Calculated properties

Al3Sc (space group Pm-3m, no. 221), free-standing (111) slab, 1.18 nm thick,, 5 atomic layers, with 3.5 Cl atoms/nm² adsorbed in an ordered layer on the top face, 300 K, current along [10-1] by PBEsol on rescaled r2SCAN geometries (remark: not checked against measurements) => width-normalized ballistic conductance 4.46 G₀/nm, conductance per unit cross-section in the ballistic limit 0.294 ×10¹⁵ S/m², ballistic conductance per unit area normalised by its bulk value 0.509, conductivity relative to bulk at the same constant relaxation time 0.217, ballistic conductance relative to the clean film along the same crystal direction 0.841
MoSi2 (space group I4/mmm, no. 139), free-standing (110) slab, 0.68 nm thick,, 3 atomic layers, with 5.6 Cl atoms/nm² adsorbed in an ordered layer on the top face, 300 K, current along [1-10] by PBEsol on rescaled r2SCAN geometries (remark: not checked against measurements) => width-normalized ballistic conductance 5.83 G₀/nm, conductance per unit cross-section in the ballistic limit 0.667 ×10¹⁵ S/m², ballistic conductance per unit area normalised by its bulk value 5.48, conductivity relative to bulk at the same constant relaxation time 3.12, ballistic conductance relative to the clean film along the same crystal direction 1.02
Rh (space group Fm-3m, no. 225), free-standing (110) slab, 0.27 nm thick,, 2 atomic layers, 300 K, current along [1-10] by PBEsol + non-self-consistent spin-orbit coupling on rescaled r2SCAN geometries (remark: not checked against measurements) => width-normalized ballistic conductance 6.96 G₀/nm, conductance per unit cross-section in the ballistic limit 2.02 ×10¹⁵ S/m², ballistic conductance per unit area normalised by its bulk value 0.884, conductivity relative to bulk at the same constant relaxation time 0.808
NiSi (space group Pnma, no. 62), free-standing (010) slab, 1.17 nm thick,, 7 atomic layers, with 3.5 H atoms/nm² adsorbed in an ordered layer on the top face, 300 K, current along [001] by DFT-r2SCAN (remark: not checked against measurements) => Sharvin conductance per unit width with E_F shifted by -0.2 eV 5.28 G₀/nm, Sharvin conductance per unit width with E_F shifted by -0.1 eV 5.56 G₀/nm, Sharvin conductance per unit width with E_F shifted by +0.1 eV 5.64 G₀/nm, Sharvin conductance per unit width with E_F shifted by +0.2 eV 4.90 G₀/nm
CoSi2 (space group Fm-3m, no. 225), free-standing (111) slab, 3.07 nm thick,, 30 atomic layers, both faces Si-terminated and cut 0.77 Å above the next Co layer, with 8.2 H atoms/nm² adsorbed in an ordered layer on the top face, 300 K, current along [1-21] by PBEsol on rescaled r2SCAN geometries (remark: not checked against measurements) => Sharvin conductance per unit width with E_F shifted by -0.2 eV 29.9 G₀/nm, Sharvin conductance per unit width with E_F shifted by -0.1 eV 28.6 G₀/nm, Sharvin conductance per unit width with E_F shifted by +0.1 eV 27.2 G₀/nm, Sharvin conductance per unit width with E_F shifted by +0.2 eV 25.9 G₀/nm
Ir (space group Fm-3m), free-standing 0.39 nm thick (100) film, 2 atomic layers, 300 K, current along [001] by PBEsol on rescaled r2SCAN geometries (remark: not checked against measurements; the relaxation wasn't fully converged; functionals differ widely on its moments) => width-normalized ballistic conductance 12.5 G₀/nm, conductance per unit cross-section in the ballistic limit 2.53 ×10¹⁵ S/m², ballistic conductance per unit area normalised by its bulk value 1.23, conductivity relative to bulk at the same constant relaxation time 0.715
NiAl (space group Pm-3m, no. 221), free-standing (110) slab, 0.61 nm thick,, 3 atomic layers, 300 K, current along [001] by DFT-r2SCAN (remark: not checked against measurements) => Sharvin conductance per unit width with E_F shifted by -0.2 eV 7.80 G₀/nm, Sharvin conductance per unit width with E_F shifted by -0.1 eV 8.30 G₀/nm, Sharvin conductance per unit width with E_F shifted by +0.1 eV 9.70 G₀/nm, Sharvin conductance per unit width with E_F shifted by +0.2 eV 8.90 G₀/nm
TiAl (space group P4/mmm), free-standing 1.02 nm thick (001) film, indices of the four-atom cell, 5 atomic layers, both faces Al-terminated, 300 K, current along [100] by DFT-r2SCAN (remark: not checked against measurements) => width-normalized ballistic conductance 8.46 G₀/nm, conductance per unit cross-section in the ballistic limit 0.645 ×10¹⁵ S/m², ballistic conductance per unit area normalised by its bulk value 0.756, conductivity relative to bulk at the same constant relaxation time 0.656
RuAl (space group Pm-3m, no. 221), free-standing (111) slab, 0.43 nm thick,, 5 atomic layers, both faces Al-terminated, 300 K, current along [1-21] by PBEsol + non-self-consistent spin-orbit coupling on rescaled r2SCAN geometries (remark: not checked against measurements; functionals differ widely on its moments) => Sharvin conductance per unit width with E_F shifted by -0.2 eV 4.20 G₀/nm, Sharvin conductance per unit width with E_F shifted by -0.1 eV 4.20 G₀/nm, Sharvin conductance per unit width with E_F shifted by +0.1 eV 5.08 G₀/nm, Sharvin conductance per unit width with E_F shifted by +0.2 eV 5.53 G₀/nm
Ru (space group P6_3/mmc, no. 194), free-standing (0001) slab, 0.64 nm thick,, 3 atomic layers, with 7.9 F atoms/nm² adsorbed in an ordered layer on the top face, 300 K, current along [1-100] by RPBE on rescaled r2SCAN geometries (remark: not checked against measurements) => width-normalized ballistic conductance 11.9 G₀/nm, conductance per unit cross-section in the ballistic limit 1.43 ×10¹⁵ S/m², ballistic conductance per unit area normalised by its bulk value 1.03, conductivity relative to bulk at the same constant relaxation time 0.901, ballistic conductance relative to the clean film along the same crystal direction 0.910
TiSi2 (space group Cmcm, no. 63), free-standing (001) slab, 0.53 nm thick,, 3 atomic layers, 300 K, current along [100] by DFT-r2SCAN (remark: not checked against measurements) => Sharvin conductance per unit width with E_F shifted by -0.2 eV 5.63 G₀/nm, Sharvin conductance per unit width with E_F shifted by -0.1 eV 5.89 G₀/nm, Sharvin conductance per unit width with E_F shifted by +0.1 eV 5.87 G₀/nm, Sharvin conductance per unit width with E_F shifted by +0.2 eV 5.85 G₀/nm
Mo (space group Im-3m, no. 229), free-standing (111) slab, 0.91 nm thick,, 10 atomic layers, 300 K, current along [1-21] by PBEsol on rescaled r2SCAN geometries (remark: not checked against measurements) => width-normalized ballistic conductance 7.14 G₀/nm, conductance per unit cross-section in the ballistic limit 0.613 ×10¹⁵ S/m², ballistic conductance per unit area normalised by its bulk value 0.479, conductivity relative to bulk at the same constant relaxation time 0.183
Cu (space group Fm-3m, no. 225), free-standing (110) slab, 0.76 nm thick,, 6 atomic layers, with 5.5 F atoms/nm² adsorbed in an ordered layer on the top face, 300 K, current along [1-10] by DFT-r2SCAN (remark: not checked against measurements) => width-normalized ballistic conductance 8.15 G₀/nm, conductance per unit cross-section in the ballistic limit 0.833 ×10¹⁵ S/m², ballistic conductance per unit area normalised by its bulk value 0.709, conductivity relative to bulk at the same constant relaxation time 0.508, ballistic conductance relative to the clean film along the same crystal direction 0.626
NiSi2 (space group Fm-3m, no. 225), free-standing (111) slab, 0.62 nm thick,, 6 atomic layers, both faces Si-terminated and cut 0.78 Å above the next Ni layer, 300 K, current along [10-1] by DFT-r2SCAN (remark: not checked against measurements; a slightly lower magnetic state may exist) => width-normalized ballistic conductance 5.06 G₀/nm, conductance per unit cross-section in the ballistic limit 0.631 ×10¹⁵ S/m², ballistic conductance per unit area normalised by its bulk value 1.14, conductivity relative to bulk at the same constant relaxation time 1.02
PtSi (space group Pnma, no. 62), free-standing (001) slab, 1.19 nm thick,, 16 atomic layers, both faces Si-terminated and cut 0.66 Å above the next Pt layer, 300 K, current along [100] by PBEsol + non-self-consistent spin-orbit coupling on rescaled r2SCAN geometries (remark: not checked against measurements) => width-normalized ballistic conductance 4.23 G₀/nm, conductance per unit cross-section in the ballistic limit 0.277 ×10¹⁵ S/m², ballistic conductance per unit area normalised by its bulk value 0.614, conductivity relative to bulk at the same constant relaxation time 0.421
IrAl (space group Pm-3m, no. 221), free-standing (110) slab, 0.64 nm thick,, 3 atomic layers, with 7.9 F atoms/nm² adsorbed in an ordered layer on the top face, 300 K, current along [001] by DFT-r2SCAN (remark: not checked against measurements) => Sharvin conductance per unit width with E_F shifted by -0.2 eV 6.83 G₀/nm, Sharvin conductance per unit width with E_F shifted by -0.1 eV 7.18 G₀/nm, Sharvin conductance per unit width with E_F shifted by +0.1 eV 6.55 G₀/nm, Sharvin conductance per unit width with E_F shifted by +0.2 eV 6.32 G₀/nm
Co (space group Fm-3m, no. 225), free-standing (111) slab, 0.8 nm thick,, 4 atomic layers, 300 K, current along [1-21] by r2SCAN on rescaled PBEsol geometries (remark: not checked against measurements; a lower magnetic state may have been missed) => Sharvin conductance per unit width with E_F shifted by -0.2 eV 11.8 G₀/nm, Sharvin conductance per unit width with E_F shifted by -0.1 eV 12.8 G₀/nm, Sharvin conductance per unit width with E_F shifted by +0.1 eV 11.9 G₀/nm, Sharvin conductance per unit width with E_F shifted by +0.2 eV 11.5 G₀/nm
NbAs (space group I4_1md, no. 109), free-standing (001) slab, 0.59 nm thick,, 4 atomic layers, unlike faces with the top one Nb-terminated, with 8.3 N atoms/nm² adsorbed in an ordered layer on the top face, 300 K, current along the less conductive in-plane <100> axis by RPBE on rescaled r2SCAN geometries (remark: not checked against measurements) => width-normalized ballistic conductance 5.14 G₀/nm, conductance per unit cross-section in the ballistic limit 0.670 ×10¹⁵ S/m², ballistic conductance per unit area normalised by its bulk value 12.5, conductivity relative to bulk at the same constant relaxation time 6.92, ballistic conductance relative to the clean film along the same crystal direction 1.86
Pt (space group Fm-3m), free-standing 0.78 nm thick (100) film, 4 atomic layers, 300 K, current along [001] by RPBE on rescaled PBEsol geometries (remark: not checked against measurements) => width-normalized ballistic conductance 14.8 G₀/nm, conductance per unit cross-section in the ballistic limit 1.43 ×10¹⁵ S/m², ballistic conductance per unit area normalised by its bulk value 0.697, conductivity relative to bulk at the same constant relaxation time 0.530
TaAs (space group I4_1md, no. 109), free-standing (001) slab, 0.59 nm thick,, 4 atomic layers, unlike faces with the top one Ta-terminated, 300 K, current along the more conductive in-plane <100> axis by PBEsol on rescaled r2SCAN geometries (remark: not checked against measurements) => width-normalized ballistic conductance 4.89 G₀/nm, conductance per unit cross-section in the ballistic limit 0.651 ×10¹⁵ S/m², ballistic conductance per unit area normalised by its bulk value 16.1, conductivity relative to bulk at the same constant relaxation time 10.8, G↑/(G↑ + G↓) in the ballistic limit (↑ = majority spin) 60 %
CoSi (space group P213), free-standing 0.88 nm thick (100) film, 16 atomic layers, both faces Co/Si-terminated and cut 0.87 Å above the next Co/Si layer, 300 K, current along the less conductive in-plane <100> axis by PBEsol + non-self-consistent spin-orbit coupling on rescaled r2SCAN geometries (remark: not checked against measurements; functionals differ widely on its moments) => Sharvin conductance per unit width with E_F shifted by -0.2 eV 3.71 G₀/nm, Sharvin conductance per unit width with E_F shifted by -0.1 eV 3.87 G₀/nm, Sharvin conductance per unit width with E_F shifted by +0.1 eV 4.79 G₀/nm, Sharvin conductance per unit width with E_F shifted by +0.2 eV 4.00 G₀/nm
Ag (space group Fm-3m, no. 225), free-standing (111) slab, 3.08 nm thick,, 13 atomic layers, 300 K, current along [1-21] by PBEsol on rescaled r2SCAN geometries (remark: not checked against measurements) => width-normalized ballistic conductance 33.7 G₀/nm, conductance per unit cross-section in the ballistic limit 0.858 ×10¹⁵ S/m², ballistic conductance per unit area normalised by its bulk value 0.968, conductivity relative to bulk at the same constant relaxation time 0.939
Os (space group P6_3/mmc, no. 194), free-standing (10-10) slab, 0.47 nm thick,, 4 atomic layers, both faces Os-terminated and cut 0.79 Å above the next layer, 300 K, current along [0001] by PBEsol on rescaled r2SCAN geometries (remark: not checked against measurements) => Sharvin conductance per unit width with E_F shifted by -0.2 eV 9.82 G₀/nm, Sharvin conductance per unit width with E_F shifted by -0.1 eV 9.32 G₀/nm, Sharvin conductance per unit width with E_F shifted by +0.1 eV 10.3 G₀/nm, Sharvin conductance per unit width with E_F shifted by +0.2 eV 9.60 G₀/nm
WSi2 (space group I4/mmm, no. 139), free-standing (110) slab, 0.91 nm thick,, 4 atomic layers, 300 K, current along [1-10] by RPBE on rescaled r2SCAN geometries (remark: not checked against measurements) => width-normalized ballistic conductance 6.65 G₀/nm, conductance per unit cross-section in the ballistic limit 0.561 ×10¹⁵ S/m², ballistic conductance per unit area normalised by its bulk value 4.22, conductivity relative to bulk at the same constant relaxation time 2.71